Calculated properties

r2SCAN+rVV10 predicts that orthorhombic K₂MgSiS₄ in Fddd, #70 has a ρ_calc of 2.07 g/cm³, a formation energy with respect to competing phases of 25 meV/atom and an E_coh of 3.98 eV atom⁻¹. As measured, GaCl3 (phase not stated) has a density of 2.47 g/cm³ (solid). optB86b-vdW predicts that GaCl3 in C2/m has a ρ_calc of 2.54 g/cm³ and a formation energy with respect to competing phases of 8 meV/atom. r2SCAN+rVV10 predicts that monoclinic SrSnSe₂ in C2/m, #12 has a ρ_calc of 5.22 g/cm³, a formation energy with respect to competing phases of 49 meV/atom and an E_coh of 4.07 eV atom⁻¹. r2SCAN meta-GGA predicts that NaMgAlB26C6N20 in P3 has a ρ_calc of 2.15 g/cm³, a formation energy with respect to competing phases of 94 meV/atom and an E_coh of 6.58 eV atom⁻¹. r2SCAN meta-GGA gives tetragonal CsRh₁₀Al₈Te₂ in I4/mmm, #139 a ρ_calc of 7.69 g/cm³, a formation energy with respect to competing phases of 4 meV/atom, an E_coh of 5.24 eV atom⁻¹ and a N(E_F) of 0.31 per eV per atom. r2SCAN+rVV10 predicts that monoclinic Hg₅CdTe₂S₄ in C2, #5 has a ρ_calc of 7.37 g/cm³, a formation energy with respect to competing phases of 41 meV/atom and an E_coh of 2.11 eV atom⁻¹. r2SCAN+rVV10 predicts that tetragonal Sr₂ScGaSiO₃ in P4/nmm, #129 has a ρ_calc of 4.55 g/cm³, an E_coh of 5.54 eV atom⁻¹ and a N(E_F) of 0.058 per eV per atom. r2SCAN meta-GGA predicts that tetragonal Mg₈Ni₇Ru₂Rh₇In₈ in P-4m2, #115 has a ρ_calc of 8.41 g/cm³, a formation energy with respect to competing phases of 35 meV/atom, an E_coh of 3.96 eV atom⁻¹ and a N(E_F) of 0.33 per eV per atom. r2SCAN meta-GGA gives rhombohedral Ti₆Ta₃Au₄C₆ in R-3m, #166 a ρ_calc of 11.14 g/cm³, a formation energy with respect to competing phases of 3 meV/atom, an E_coh of 6.65 eV atom⁻¹ and a N(E_F) of 0.40 per eV per atom. r2SCAN+rVV10 predicts that triclinic GdIn₁₀GaGe₆Te₃₆ in P1, #1 has a ρ_calc of 5.25 g/cm³, a formation energy with respect to competing phases of 137 meV/atom and an E_coh of 2.94 eV atom⁻¹. r2SCAN meta-GGA gives orthorhombic Nd₂Ir₂O₇ in Imm2, #44 (spin polarisation off) a ρ_calc of 9.33 g/cm³ and a N(E_F) of 0.394 per eV per atom. When Pt (Fm-3m) is measured, the density is 21.45 g/cm³ (pure) and the cohesive energy is 5.84 eV per atom (tabulated as surface binding energy, taken equal to cohesive energy). r2SCAN meta-GGA gives Pt in Fm-3m (no spin) a ρ_calc of 21.19 g/cm³, an E_coh of 5.68 eV atom⁻¹ and a N(E_F) of 1.916 per eV per atom. r2SCAN meta-GGA predicts that W2Mn2SiB4 in Immm has a ρ_calc of 10.45 g/cm³, a formation energy with respect to competing phases of 125 meV/atom, an E_coh of 6.05 eV atom⁻¹ and a N(E_F) of 0.30 per eV per atom. r2SCAN meta-GGA gives orthorhombic Cu₁₈Au₆InTe in Amm2, #38 a ρ_calc of 11.48 g/cm³, a formation energy with respect to competing phases of 47 meV/atom, an E_coh of 3.69 eV atom⁻¹ and a N(E_F) of 0.29 per eV per atom. r2SCAN meta-GGA gives cubic Y₂RuIr in Fm-3m, #225 a ρ_calc of 9.94 g/cm³, a formation energy with respect to competing phases of 31 meV/atom, an E_coh of 6.03 eV atom⁻¹ and a N(E_F) of 0.45 per eV per atom. r2SCAN meta-GGA predicts that cubic Mn₃CdB in Pm-3m, #221 has a ρ_calc of 6.71 g/cm³, an E_coh of 3.44 eV atom⁻¹ and a N(E_F) of 0.264 per eV per atom. r2SCAN meta-GGA predicts that tetragonal Zr₂Ag₂Al in P4mm, #99 has a ρ_calc of 7.35 g/cm³, a formation energy with respect to competing phases of 68 meV/atom, an E_coh of 4.35 eV atom⁻¹ and a N(E_F) of 0.66 per eV per atom. r2SCAN meta-GGA gives trigonal Na₂Hf₂Ti₂O₉ in P-3c1, #165 a ρ_calc of 5.75 g/cm³ and an E_coh of 6.56 eV atom⁻¹. Measurements on ScVO4 (I41/amd) find a density of 3600 kg/m³. r2SCAN meta-GGA gives monoclinic ScVO₄ in P2/c, #13 a ρ_calc of 4.34 g/cm³, a formation energy with respect to competing phases of 57 meV/atom and an E_coh of 6.43 eV atom⁻¹. r2SCAN+rVV10 predicts that monoclinic Sr₇Bi₂₃O₄₀ in C2/m, #12 has a ρ_calc of 7.82 g/cm³, a formation energy with respect to competing phases of 82 meV/atom, an E_coh of 4.29 eV atom⁻¹ and a N(E_F) of 0.12 per eV per atom. r2SCAN+rVV10 gives tetragonal Sc₅N₇ in P4/mmm, #123 a ρ_calc of 3.63 g/cm³, a formation energy with respect to competing phases of 113 meV/atom, an E_coh of 6.33 eV atom⁻¹ and a N(E_F) of 0.02 per eV per atom. optB86b-vdW gives orthorhombic CaSnSe₂ in Cmcm, #63 a ρ_calc of 4.99 g/cm³ and a formation energy with respect to competing phases of 50 meV/atom. r2SCAN meta-GGA predicts that orthorhombic Sr₂NiPdB₂N₂ in Pccm, #49 has a ρ_calc of 5.80 g/cm³, a formation energy with respect to competing phases of 39 meV/atom, an E_coh of 5.19 eV atom⁻¹ and a N(E_F) of 0.09 per eV per atom. r2SCAN meta-GGA gives triclinic Ba₃GeNb₃₂O₅₆ in P1, #1 a ρ_calc of 6.30 g/cm³, a formation energy with respect to competing phases of 21 meV/atom and an E_coh of 6.79 eV atom⁻¹.